Calculations on a substitutional Ni impurity at the Ir site (NiIr) in Al2RhIrRu2Ti2 (I4mm) (1/4 substitution) with r2SCAN yield a lattice constant a of 4.314 Å, a lattice constant c of 11.93 Å, a mean distance from the doped site to its 14 nearest neighbours of 2.788 Å and a change in volume per atom of -0.528 %. With PBEsol, we obtain for the (0001) surface of α-quartz SiO2 (P3121) (9.1 Å film) an ionization energy of 8.36 eV. In the lab, SiO2 (amorphous) shows an ionisation energy of 9.4 eV. Calculations on MgZnSe2 (magnesium zinc selenide) (P63mc) with vdW-DF-cx yield a hole mass (harmonic mean over directions) of 0.361 m_e. With PBEsol, we obtain for intermetallic AuCu(1 0 0) surface (Pmmn) (5.6 Å slab) a surface energy of 1.45 J/m2. With r2SCAN, we obtain for Ga2Al2N3Sb (Pm) a density of states within about 0.4 eV of the Fermi level of 0.089 states/eV per atom. With PBE, we obtain for a neutral Ge-on-Si antisite defect (GeSi) (site 2 of 3) in Si3C2Ge (P21) (supercell of 24 atoms) a density of states within about 0.4 eV of the Fermi level of 0.121 states/eV per atom. Calculations on platinum digermanide(0 0 1) surface (Pnnm) (4.4 Å slab) with PBEsol yield a computed band gap of 0.00 eV. Measurements on bulk PtGe2 (Pnnm) find a band gap of 0 eV (metallic, no gap). With PBE, we obtain for the (010) surface of SnGeS2 (Cm) (4.0 Å film) a surface energy of 0.09 J/m2. Calculations on Sc substituting for Nb in YNbSi4 (C2) (1 in 5) with PBEsol (remark: doubtful: the average over energy may be far from the value at the Fermi level itself, and can even change the other way) yield a density of states within about 0.4 eV of the Fermi level of 0.261 states/eV per atom. Calculations on a 2D sheet of boron antimonide with PBE yield an ionization energy of 4.49 eV. With LDA, we obtain for the (11-20) surface of PtNiAl3 (P3m1) (6.2 Å film) a work function of 4.87 eV. With LDA, we obtain for a substitutional Sn impurity at the In site (SnIn) (6-fold site) in intermetallic Ni2In3 (P-3m1) (1/18 substitution) (remark: doubtful: it includes the strain energy of another functional's geometry) a substitution energy of 0.11 eV.